Computed values

ordered TiPtSn0.25Si0.75 [I-42m] by OFR2 -> harmonic average of the effective mass of holes over crystal directions 0.726 mₑ
ordered Mg0.25Hg0.25Zn0.5Se [I-42m] by MS0 -> harmonic average of the effective mass of holes over crystal directions 0.312 mₑ
MgTl2SeSTe2 [P1] by PBEsol -> harmonic average of the effective mass of holes over crystal directions 0.088 mₑ, Voigt–Reuss–Hill shear modulus 11.96 GPa, E_Hill 31.03 GPa, Hill-averaged Poisson ratio 0.297, polycrystalline longitudinal elastic wave velocity vl 2.612 km s⁻¹
BeZn3S4 [P-43m] by PBEsol -> harmonic average of the effective mass of holes over crystal directions 0.454 mₑ, Voigt–Reuss–Hill shear modulus 40.12 GPa, E_Hill 103.8 GPa, single-crystal elastic constant C11 117.8 GPa, single-crystal elastic constant C12 66.60 GPa
Ca2Zn3O5 [R-3m] by BLYP (remark: doubtful) -> harmonic average of the effective mass of holes over crystal directions 0.949 mₑ
MgWO4 [I4_1/a] by r2SCAN (remark: doubtful) -> harmonic average of the effective mass of holes over crystal directions 1.852 mₑ
B4P2AsSb [P-4m2] by MGGAC -> harmonic average of the effective mass of holes over crystal directions 0.264 mₑ
ordered Mg0.2Hg0.4Zn0.4S [R3m] by PBEsol -> harmonic average of the effective mass of holes over crystal directions 0.284 mₑ, Voigt–Reuss–Hill shear modulus 20.42 GPa, E_Hill 55.44 GPa, single-crystal elastic constant C11 89.82 GPa, single-crystal elastic constant C12 50.59 GPa